DFT results

Q: What does MS1 give for cubic CeSn<sub>3</sub>S<sub>8</sub> in No. 221?
A: The calculated band gap is 0.00 eV.

Task: estimate the PBEsol result for the (11-20) surface of rhombohedral Cu<sub>7</sub>Al in No. 166 (film thickness 5.2 Å).
Answer: calculated band gap 0.00 eV

Task: estimate the r²SCAN result for the (11-20) surface of trigonal Ti<sub>3</sub>VC<sub>2</sub>P<sub>2</sub> in No. 156 (film thickness 6.2 Å).
Answer: calculated band gap 0.00 eV

Task: estimate the HISS result for the (101) surface of tetragonal NbAu<sub>2</sub>Zn<sub>3</sub> in No. 123 (film thickness 11.1 Å).
Answer: calculated band gap 0.00 eV